{"formula": "adsorbate-free Cu(111)", "case": "Cl atom (in ClIn; bonded to In) of reacted InCl3 (split into ClIn (on Cu) and 2 × Cl (on Cu)), areal coverage of 1.14 per square nanometer", "xc": "RPBE ΔSCF on r2SCAN+rVV10 geometries", "remark": "its lab check passed, but had no case like this; other products may be lower; a charge-transfer final state, so the main line may lie higher", "core-level Cl 2p3/2 binding energy (from the Fermi level, calibrated to one measured line) [eV]": 198.17}
{"formula": "Mo(110) with half a monolayer of O adsorbed at three-fold hollows in a (2×1) pattern", "case": "Cl atom (bonded to Mo; Cl-Mo 2.26 Å) of intact adsorbed MoCl5, areal coverage of 0.89 per square nanometer", "xc": "r2SCAN ΔSCF on r2SCAN+rVV10 geometries", "remark": "its lab check passed, but had no case like this; partly dissociated, with a bond stretched by over 18%; at best metastable, as a reacted form is lower; a charge-transfer final state, so the main line may lie higher", "core-level Cl 2p3/2 binding energy (from the Fermi level, calibrated to one measured line) [eV]": 197.98}
{"formula": "F-covered Si(100)-p(2×1) with all dimers doubly occupied (one F per dimer Si)", "case": "Cl atom (in Cl3Zr; bonded to Zr; one of 3 alike) of reacted ZrCl4 (split into Cl3FZr (with F from the slab, on F) and Cl (on Si)), areal coverage of 0.85 per square nanometer", "xc": "r2SCAN ΔSCF on r2SCAN+rVV10 geometries", "remark": "its lab check passed, but had no case like this; other products may be lower", "core-level Cl 2p3/2 binding energy (from the vacuum level of the adsorbate-free surface, calibrated to one measured line) [eV]": 204.66}
{"formula": "am-Al2O3 with a surface OH concentration of 7.2 per nm²", "case": "Cl atom (in Cl2Si; bonded to Si; one of 2 alike) of reacted SiCl2 (turned into Cl2HOSi (with OH from the slab, on Al)), areal coverage of 0.90 per square nanometer", "xc": "PBEsol ΔSCF on r2SCAN+rVV10 geometries", "remark": "its lab check passed, but had no case like this; one small patch, and a learned potential made the glass; the surface is metastable, as it has a lower form; other products may be lower", "core-level Cl 2p3/2 binding energy (from the vacuum level of the adsorbate-free surface, calibrated to one measured line) [eV]": 204.17}
{"formula": "surface-hydroxylated m-HfO2(001) (7.6 OH_br/nm²)", "case": "Cl atom (in ClMoO2; bonded to Mo; accepting an H bond from O) of the adsorbed product of the step O-H* + MoO2Cl2 → O-MoO2Cl* + HCl, areal coverage of 0.95 per square nanometer", "xc": "r2SCAN ΔSCF on r2SCAN+rVV10 geometries", "remark": "its lab check passed, but had no case like this; the product may have lower forms", "core-level Cl 2p3/2 binding energy (from the vacuum level of the adsorbate-free surface, calibrated to one measured line) [eV]": 203.67}
{"formula": "bare bixbyite Y2O3(111)", "case": "Cl atom (in ClMoO2; bonded to Mo, and to Y of the surface) of reacted MoO2Cl2 (split into ClMoO2 (on O and Y) and Cl (on Y)), coverage 0.52 per nm²", "xc": "HSE06 ΔSCF on r2SCAN+rVV10 geometries", "remark": "its lab check passed, but had no case like this; other products may be lower", "core-level Cl 2p3/2 binding energy (from the vacuum level of the adsorbate-free surface, calibrated to one measured line) [eV]": 203.41}
{"formula": "(10-10)-oriented β-Si3N4 with surface concentrations of 4.5 × 10¹⁴ NH2/cm² and 4.5 × 10¹⁴ NH/cm²", "case": "Cl atom (no bond to the surface; accepting 3 H bonds from N) of reacted HCl (split into Cl (with no bond to the surface) and H (on N)), areal coverage of 0.76 per square nanometer", "xc": "r2SCAN ΔSCF on r2SCAN+rVV10 geometries", "remark": "its lab check passed, but had no case like this; other products may be lower", "core-level Cl 2p3/2 binding energy (from the vacuum level of the adsorbate-free surface, calibrated to one measured line) [eV]": 201.39}
{"formula": "amorphous SiO2 with 4.1 OH per nm²", "case": "Cl atom (in Cl2MoO; bonded to Mo; accepting an H bond from O; one of 2 alike) of the adsorbed product of the step O-H* + O-MoOCl3* → (O)2MoOCl2* + HCl (earlier: MoOCl4 binds at O-H and loses Cl as HCl), coverage 0.69 per nm²", "xc": "r2SCAN ΔSCF on r2SCAN+rVV10 geometries", "remark": "its lab check passed, but had no case like this; one small patch, and a learned potential made the glass; the surface is metastable, as it has a lower form; the product may have lower forms", "core-level Cl 2p3/2 binding energy (from the vacuum level of the adsorbate-free surface, calibrated to one measured line) [eV]": 205.00}